Simulation summary

Within DFT-LDA, BaSnBr₄ (P4/nmm) (remark: doubtful: it includes the strain energy of another functional's geometry) is found to have a formation energy of -1.70 eV per atom.
Within GLLB-SC, ordered Hf₀.₇₅Ti₀.₂₅O₂ (P4̄m2) is found to have a computed band gap of 4.32 eV.